First-principles data

V_Si + 3 H near the HfSiO4/Si(001) interface, in the silicon, 3.1 Å away from interface 1 with HfSiO4, top (001) face
functional: HSE06
remark: one site in one model; includes a wider rearrangement of the stack; the defect moves or rebonds away from this site; not checked against measurements
binding energy (positive if bound) relative to 3 separate atoms of interstitial H 7.9 Å into the Si (Fermi level at the VBM of Si): 3.53 eV
binding energy (positive if bound) relative to 3 separate atoms of interstitial H 7.9 Å into the Si (Fermi level at mid-gap of Si): 4.96 eV
binding energy (positive if bound) relative to 3 separate atoms of interstitial H 7.9 Å into the Si (Fermi level at the CBM of Si): 4.73 eV

Si–Cl bond-breaking reaction of Si(SiH3)3–Cl, a cluster model for Si following halogen-based etching, with HF2⁻(aq), 2 additional explicit water molecules, 1 M etchant, associative mechanism
functional: PBE0-D3(BJ)/SMD//B3LYP-D4
remark: this method missed its lab check
Gibbs free energy of association of the separated reactants into the reactant complex at 25 °C: 26.0 kJ/mol
free energy of the adduct intermediate relative to the isolated reactants at 25 °C: -0.5 kJ/mol
ΔG(separated reactants → product complex) at 25 °C: -12.9 kJ/mol

Zn2SnO4 (P4122) with Al replacing 6.25% of the Zn atoms, i.e. 1.5×10²¹ Al atoms per cm³, periodic neutral impurity centers of point group 2, first coordination shell of 6 O, pristine r2SCAN lattice vectors, non-SOC calculation
functional: TASK on r2SCAN geometries
remark: not checked against measurements
ratio of free-electron concentration to dopant concentration: 1

bare (0001)-oriented Ru, band of the symmetric Ru-C stretch of CH3 bonded to three Ru (3 modes per cell) at the reacting site after the step AlMe2* → AlMe* + Me* (earlier: AlMe3 monomer dissociates at its bond to Me), lateral cell size 1.0 nm²
functional: r2SCAN+rVV10
remark: not checked against measurements; one Me had left the Al atom beforehand, which the equation doesn't show; the product may have lower forms
IR intensity per cell with the field normal to the surface: 1.0 km/mol

reaction RhCp(CO)2* → Rh(cyclo[CCHCHCHCH])(CO)2* + H* on Rh(211) precovered with 7.9 NH per nm², simulation cell of 1.78 nm² in the surface plane
functional: r2SCAN+rVV10//rev-vdW-DF2
remark: the same calculation in rev-vdW-DF2 missed its lab check on clean surfaces' barriers; the barrier may be too low, as DFT didn't follow the whole path; DFT didn't follow the whole path; the saddle is mainly another motion than the bond's breaking; the slab's lower magnetic state isn't used
ETS relative to the gas-phase reactant: -2.61 eV

Al(111) (clean surface), ordered monolayer of the carboxylic acid C7HF5O2 (R-COOH → RCOO* + ½ H2, R = pentafluorophenyl), surface density 3.63 molecules per nm², 2 in each cell
functional: BEEF-vdW on rev-vdW-DF2 geometries
remark: not checked against measurements; a thicker slab binds a little more weakly
energy of reaction per attached molecule starting from the unfunctionalised substrate and the gas (negative if downhill): -2.19 eV

gas-phase proton-transfer reaction RuHCl3 + H2 → RuH2Cl2 + HCl
functional: ωB97X-D3(BJ)
reacting H–H bond distance in reactant 2: 0.76 Å
Mayer bond order of the reacting H–H bond in the second reactant: 1.00

In-substituted CdTe (F-43m, 1.56% In occupancy on the Cd site, 2.3×10²⁰ cm⁻³), periodically repeated neutral impurity, at the pure host's r2SCAN+rVV10 lattice constants, SOC not included
functional: LAK on r2SCAN geometries
remark: not checked against measurements; its carriers are neither clearly free nor bound
In-projected weight of the conduction-band edge: 6.3 %
CBM exchange splitting ΔEex (minority − majority): 0.043 eV

non-polar orthorhombic (Pbcn) Hf0.5Zr0.5O2 with La on 3.12% of the cation sites and H on 1.56% of the anion sites, stress-free, one quasi-random Zr16Hf15LaO63H cell
functional: r2SCAN+rVV10
remark: not checked against measurements
shortest edge length of the pseudo-cubic unit cell: 4.991 Å
intermediate pseudocubic lattice parameter: 5.201 Å
pseudocubic long-axis length: 5.660 Å

amorphous In-Ga-Zn oxide (In:Ga:Zn = 5:1:6), O atom (bonded to 4 Zn; 3.94 Å from the defect) at interstitial H (charge -1; as a hydroxyl; nearest metals Zn at 2.5 Å, Zn at 2.6 Å, Ga at 2.6 Å, Zn at 2.7 Å and Zn at 3.0 Å)
functional: r2SCAN
remark: such values missed their lab check; a learned potential made the glass; it may ionize in a larger cell; metals trap two of the electrons, and in HSE06 such forms are almost never as stable as charge +1; includes a lasting rearrangement of the glass
electric quadrupole coupling constant C_Q of the O-17 nucleus: -2.01 MHz
ηQ: 0.25

tetragonal SrTiO3 (I4/mcm), W on Ti's site, charge +1, spin 1/2, about C1 symmetry, nucleus: Ti with 6 O at 1.89 to 2.00 Å, 3.92 Å from the atom with the most spin
functional: r2SCAN on HSE06 geometries
remark: hardly checked against measurements for such a metal; some of the distortion may be the host's own; the orbital term is left out, and may be large; in a test radical the isotropic part was over 25% off the all-electron value
dipolar hyperfine constant T for ⁴⁷Ti (A∥ = a_iso + 2T): 1.50 MHz

cubic W (Pm-3n), I–vacancy complex, energetically preferred inequivalent W site, equilibrium vacancies, partial pressure of I2 1 bar, compound formation excluded
functional: r2SCAN
remark: not checked against measurements
log10 of the iodine solubility (atoms per host atom) at 100 °C: -75.0
log10 of the iodine solubility (atoms per host atom) at 400 °C: -43.7
log10 of the iodine solubility (atoms per host atom) at 800 °C: -29.1